DFT results

- Zr2HfS2Se4 in P3m1, #156, +1.5% (0001) biaxial strain, out-of-plane dimension fixed: r2SCAN+rVV10 onset energy of strong light absorption (abs. coeff. 10/μm) 1.740 eV, reflectance R at λ = 589 nm 40.89 %, index of refraction at 589 nm 4.006, optical extinction coefficient at a wavelength of 589 nm 1.431, index of refraction at 193 nm 1.764, optical extinction coefficient at a wavelength of 193 nm 2.062
- ZnTe in P4_2/mnm, #136, shear strain of +3% between the [110] and [001] directions: DFT-r2SCAN onset energy of strong light absorption (abs. coeff. 10/μm) 2.923 eV, reflectance R at λ = 589 nm 27.54 %, index of refraction at 589 nm 3.204, optical extinction coefficient at a wavelength of 589 nm 0.121, index of refraction at 193 nm 1.619, optical extinction coefficient at a wavelength of 193 nm 2.469; vs experiment: unstrained ZnTe (cubic, F-43m): refractive index 2.684 (at 10000 nm)
- H4GeNI3 in R3, #146: OFR2 onset energy of strong light absorption (abs. coeff. 10/μm) 2.276 eV, reflectance R at λ = 589 nm 23.52 %, index of refraction at 589 nm 2.851, optical extinction coefficient at a wavelength of 589 nm 0.286, index of refraction at 193 nm 1.930, optical extinction coefficient at a wavelength of 193 nm 1.189
- BeCaO2 in I-42d, #122, +1% (001) biaxial strain: revTPSS onset energy of strong light absorption (abs. coeff. 10/μm) 5.686 eV, reflectance R at λ = 589 nm 10.49 %, index of refraction at 589 nm 1.958, optical extinction coefficient at a wavelength of 589 nm 0.000, index of refraction at 193 nm 2.546, optical extinction coefficient at a wavelength of 193 nm 0.681